Simulation summary

r2SCAN run on ZnSnTeO6 in P-31c finished: hydrostatic pressure coefficient of the energy gap = 37.1 meV/GPa, computed V(dE_g/dV) = -4.84 eV, computed volume deformation potential of the minimum direct band gap = -5.13 eV, hydrostatic bulk modulus = 130 GPa
r2SCAN run on Rb4SnO4 in P-1 finished: hydrostatic pressure coefficient of the energy gap = 84.0 meV/GPa, computed V(dE_g/dV) = -2.79 eV, computed volume deformation potential of the minimum direct band gap = -2.91 eV, hydrostatic bulk modulus = 33.3 GPa
r2SCAN+rVV10 run on C11H13CuN5O4 in P-1 finished: hydrostatic pressure coefficient of the energy gap = -10.7 meV/GPa, computed V(dE_g/dV) = 0.20 eV, computed volume deformation potential of the minimum direct band gap = 0.14 eV, hydrostatic bulk modulus = 18.2 GPa
r2SCAN+rVV10 run on In(NH3)(NH2)F2 in P2_1/c finished: hydrostatic pressure coefficient of the energy gap = 60.6 meV/GPa, computed V(dE_g/dV) = -2.51 eV, computed volume deformation potential of the minimum direct band gap = -2.51 eV, hydrostatic bulk modulus = 41.5 GPa
r2SCAN+rVV10 run on BaCr2Se4 in Pmmn finished: hydrostatic pressure coefficient of the energy gap = 8.1 meV/GPa, computed V(dE_g/dV) = -0.43 eV, computed volume deformation potential of the minimum direct band gap = 0.17 eV, normalized volume derivative of the magnetic moment, (V/M)(dM/dV) = 0.40, hydrostatic bulk modulus = 52.8 GPa
r2SCAN+rVV10 run on Ba2ZnSbN in P2_1/m finished: hydrostatic pressure coefficient of the energy gap = -11.8 meV/GPa, computed V(dE_g/dV) = 0.52 eV, computed volume deformation potential of the minimum direct band gap = 0.96 eV, hydrostatic bulk modulus = 44.3 GPa
r2SCAN run on Ca4TiN4 in P-1 finished: hydrostatic pressure coefficient of the energy gap = 23.9 meV/GPa, computed V(dE_g/dV) = -2.28 eV, computed volume deformation potential of the minimum direct band gap = -2.87 eV, hydrostatic bulk modulus = 95.4 GPa
r2SCAN+rVV10 run on AuAsSe in P2_1/c finished: hydrostatic pressure coefficient of the energy gap = -46.2 meV/GPa, computed V(dE_g/dV) = 1.44 eV, computed volume deformation potential of the minimum direct band gap = 1.06 eV, hydrostatic bulk modulus = 31.2 GPa
r2SCAN+rVV10 run on Ba2GeS4 in P2_1/m finished: hydrostatic pressure coefficient of the energy gap = -31.6 meV/GPa, computed V(dE_g/dV) = 1.06 eV, computed volume deformation potential of the minimum direct band gap = 1.06 eV, hydrostatic bulk modulus = 33.4 GPa
r2SCAN+rVV10 run on MgCrO4·5H2O in P-1 finished: hydrostatic pressure coefficient of the energy gap = -17.1 meV/GPa, computed V(dE_g/dV) = 0.61 eV, computed volume deformation potential of the minimum direct band gap = 0.35 eV, hydrostatic bulk modulus = 35.5 GPa
r2SCAN+U run on SrZnMnF6 in P312 finished: hydrostatic pressure coefficient of the energy gap = 2.0 meV/GPa, computed V(dE_g/dV) = -0.14 eV, computed volume deformation potential of the minimum direct band gap = -0.37 eV, normalized volume derivative of the magnetic moment, (V/M)(dM/dV) = 0.00, hydrostatic bulk modulus = 69.0 GPa
r2SCAN run on Ba5Nb2O10 in Cmc2_1 finished: hydrostatic pressure coefficient of the energy gap = -52.9 meV/GPa, computed V(dE_g/dV) = 3.66 eV, computed volume deformation potential of the minimum direct band gap = 3.10 eV, hydrostatic bulk modulus = 69.2 GPa
r2SCAN+U+rVV10 run on VBr2 in P-3m1 finished: hydrostatic pressure coefficient of the energy gap = -18.4 meV/GPa, computed V(dE_g/dV) = 0.38 eV, computed volume deformation potential of the minimum direct band gap = 0.37 eV, normalized volume derivative of the magnetic moment, (V/M)(dM/dV) = 0.05, hydrostatic bulk modulus = 20.8 GPa; vs expt.: bulk modulus = 23.9 GPa
r2SCAN run on Ca5CrN5 in C2/m finished: hydrostatic pressure coefficient of the energy gap = 9.0 meV/GPa, computed V(dE_g/dV) = -0.53 eV, computed volume deformation potential of the minimum direct band gap = -0.86 eV, hydrostatic bulk modulus = 58.3 GPa
r2SCAN+rVV10 run on Ca4AsBr5 in C2/m finished: hydrostatic pressure coefficient of the energy gap = -80.4 meV/GPa, computed V(dE_g/dV) = 1.99 eV, computed volume deformation potential of the minimum direct band gap = 1.89 eV, hydrostatic bulk modulus = 24.7 GPa
r2SCAN run on NiCo3Cr8S16 in R3m finished: hydrostatic pressure coefficient of the energy gap = -25.2 meV/GPa, computed V(dE_g/dV) = 2.29 eV, normalized volume derivative of the magnetic moment, (V/M)(dM/dV) = 0.53, hydrostatic bulk modulus = 91.0 GPa